{"compound": "CaLaFeVO6", "space_group": "P1, #1", "method": "r2SCAN+U", "mean atomic volume [Å3/atom]": 11.5}
{"compound": "In2SbP", "space_group": "Cm, #8", "method": "r2SCAN+rVV10", "mean atomic volume [Å3/atom]": 29.7}
{"compound": "VTeSe", "space_group": "C2/m, #12", "method": "r2SCAN+rVV10", "mean atomic volume [Å3/atom]": 23.7}
{"compound": "CsDySnI6", "space_group": "P312, #149", "method": "r2SCAN+rVV10", "mean atomic volume [Å3/atom]": 49.2}
{"compound": "Y2NiIrZn", "space_group": "Imm2, #44", "method": "r2SCAN meta-GGA", "mean atomic volume [Å3/atom]": 19.2}
{"compound": "CaIn", "space_group": "Pm-3m", "method": "r2SCAN meta-GGA", "mean atomic volume [Å3/atom]": 28.3}
{"compound": "Zn3PI2Br", "space_group": "Pm, #6", "method": "r2SCAN+rVV10", "mean atomic volume [Å3/atom]": 27.8}
{"compound": "C12H12N2O5", "space_group": "P-1, #2", "method": "r2SCAN+rVV10", "mean atomic volume [Å3/atom]": 9.2}
{"compound": "SrZn2In", "space_group": "Pmma, #51", "method": "r2SCAN meta-GGA", "mean atomic volume [Å3/atom]": 23.1}
{"compound": "Sr2W3O10", "space_group": "C2/m, #12", "method": "r2SCAN+U", "mean atomic volume [Å3/atom]": 12.9}
{"compound": "PbYb2Se4", "space_group": "Pnma, #62", "method": "r2SCAN+rVV10", "mean atomic volume [Å3/atom]": 26.8}
{"compound": "CeYb(PO4)2", "space_group": "C2, #5", "method": "r2SCAN+U", "mean atomic volume [Å3/atom]": 12.5}
{"compound": "CsNa5Sb2", "space_group": "Immm, #71", "method": "r2SCAN+rVV10", "mean atomic volume [Å3/atom]": 38.0}
{"compound": "La5NiGe3", "space_group": "P6_3/mcm, #193", "method": "r2SCAN meta-GGA", "mean atomic volume [Å3/atom]": 28.2}
{"compound": "Rb2MnSnBr6", "space_group": "Fm-3m, #225", "method": "r2SCAN+U+rVV10", "mean atomic volume [Å3/atom]": 34.1}
{"compound": "La5Ga2", "space_group": "Ibam", "method": "r2SCAN meta-GGA", "mean atomic volume [Å3/atom]": 30.4}